Computed values

formula  case  functional  electron affinity (EA) [eV]
trigonal Co₃B₇O₁₃Cl boracite(11-20) surface  terminated by a half-occupied layer of O, with B (out of B₂O₂), O, a half-occupied layer of Co₂O₂, a half-occupied layer of B, a half-occupied layer of Co₂O₂, O, BO₂ (out of B₂O₂), a half-occupied layer of O and 4 O beneath, from the bulk band edges  HSE06  2.50